DFT results

Task: estimate the HSE06 ΔSCF on r²SCAN+rVV10 geometries result for an N atom (in C4H13HfN2O; bonded to 2 C and Hf, and to Ga of the surface) of the adsorbed product of the step O-Hf(NMe2)3* + H2O → O-Hf(NMe2)2(OH)* + HNMe2 (earlier: Hf(NMe2)4 binds at O-H and loses NMe2 as HNMe2) on a-InGaZnO₄ functionalized with OH at 6.9 groups/nm² (adsorbate coverage of 0.86 per nm²) (remark: its lab check passed, but had no case like this; one small patch, and a learned potential made the glass; the surface is metastable, as it has a lower form; the product may have lower forms).
Answer: BE(N 1s) relative to E_vac of the surface prior to adsorption (single-line experimental calibration) 403.76 eV

Task: estimate the r2SCAN result for an O atom (bonded to 2 In and 2 Zn at 2.06 to 2.20 Å) in In-Ga-Zn oxide (amorphous, 5:1:6 metal atomic ratio) (pristine structure from quench run 5) (remark: such values missed their lab check; a learned potential made the glass).
Answer: ¹⁷O NMR quadrupolar coupling parameter C_Q 4.95 MHz and EFG asymmetry parameter η 0.37